Crystal, Case, Functional, Mean bond length from Ce to Cl [Å], Mean bond length from Ce to hydroxide [Å], Mean bond length from Ce to water [Å], Number of hydrogen bonds donated to the outer waters, Number of hydrogen bonds accepted from the outer waters
aqueous [CeCl2(OH)(H2O)5], "dodecahedral, doublet", B3LYP-D4/C-PCM with 12 explicit outer waters, 3.032, 2.313, 2.621, 8, 10